Computed values

Task: estimate the SOGGA result for LaAgZnAs₂ [P3m1].
Answer: V/N 22 A^3/atom

Task: estimate the rMS-RPBEl result for ErAuCu₄ [F4̄3m].
Answer: magnetic moment 0.5 μB per atom

Task: estimate the LDA result for MgAg₂GeS₄ [P4̄2m] (remark: doubtful).
Answer: hole effective mass (harmonic mean over directions) 0.409 m_0

Q: What does PET-OMat-S (machine-learned potential) give for PtPd₂ [Cmcm]?
A: The V/N is 15 A^3/atom.

Task: estimate the PBEsol result for Sc2NbB6 [P6/mmm] (remark: without LO-TO splitting).
Answer: maximum zone-center phonon frequency (no LO-TO splitting) 837 cm^-1

Task: estimate the EAM (force field) result for Ti₃Mo [Cmmm].
Answer: V/N 17 A^3/atom

Task: estimate the LDA result for AuZnIn [F-43m].
Answer: V/N 20 A^3/atom

Task: estimate the LDA result for HfTi₂Li₃ [P4/mmm].
Answer: calculated VBM–CBM gap 0.0 eV

Task: estimate the HSE06 result for Ta₂CO [P4/mmm].
Answer: V/N 11 A^3/atom

Task: estimate the B1WC result for Zn₆S₃Se₂Te [P4̄m2].
Answer: calculated Eg^dir 2.032 eV

Q: What does MACE-MPA-0 (machine-learned potential) give for Ba₂AsI [R3m]?
A: The bulk modulus B is 17 GPa.

Q: What does DD-PBE0 give for cubic double perovskite strontium aluminum tantalate?
A: The calculated VBM–CBM gap is 5.8 eV.